DFT results

* OH-terminated m-HfO₂(001) (7.6 bridging OH nm⁻²), C atom (in C6H17HfN2O; bonded to 3 H and N; one of 2 alike) of the adsorbed product of the step O-Hf(NEtMe)3* + H2O → O-Hf(NEtMe)2(OH)* + HNEtMe (earlier: Hf(NEtMe)4 binds at O-H and loses NEtMe as HNEtMe), areal coverage of 0.95 per square nanometer: r²SCAN+rVV10 (remark: the product may have lower forms) d_min(C–H) 1.09 angstrom, maximum C–H bond length 1.10 angstrom, d(C–N) 1.45 angstrom, z − z(top heavy atom of the adsorbate-free surface) 3.8 angstrom
* clean amorphous Al₂O₃ surface, C atom (in C2H6Al; bonded to 3 H and Al, and to Al of the surface) of reacted AlMe3 (split into C2H6Al (on Al and O) and CH3 (on Al)), areal coverage of 0.90 per square nanometer: r²SCAN+rVV10 (remark: one small patch, and a learned potential made the glass; other products may be lower) d_min(C–H) 1.09 angstrom, maximum C–H bond length 1.10 angstrom, d(C–Al) 2.06 angstrom, bond length between adsorbate C and surface Al 2.19 angstrom, z − z(top heavy atom of the adsorbate-free surface) 1.5 angstrom
* uncovered (110) face of molybdenum, C atom (in CH3; bonded to 3 H, and to 3 Mo of the surface) of reacted SiMe2(NMe2)2 (split into C5H15N2Si (on Mo) and CH3 (on Mo)), areal coverage of 0.89 per square nanometer: r²SCAN+rVV10 (remark: other products may be lower) d_min(C–H) 1.10 angstrom, maximum C–H bond length 1.15 angstrom, distance from C to the nearest surface Mo atom 2.36 angstrom, distance from C to the farthest surface Mo atom bonded to it 2.44 angstrom, z − z(top heavy atom of the adsorbate-free surface) 1.8 angstrom
* Ru(0001) slab with an ordered (2×2) overlayer of O adatoms in threefold hcp positions (¼ monolayer), C atom (in CH3; bonded to 3 H, and to 3 Ru of the surface) of reacted AlHMe2 (split into CH4Al (on O and Ru) and CH3 (on Ru)), areal coverage of 0.99 per square nanometer: r²SCAN+rVV10 (remark: other products may be lower) d_min(C–H) 1.09 angstrom, maximum C–H bond length 1.14 angstrom, distance from C to the nearest surface Ru atom 2.26 angstrom, distance from C to the farthest surface Ru atom bonded to it 2.41 angstrom, z − z(top heavy atom of the adsorbate-free surface) 0.6 angstrom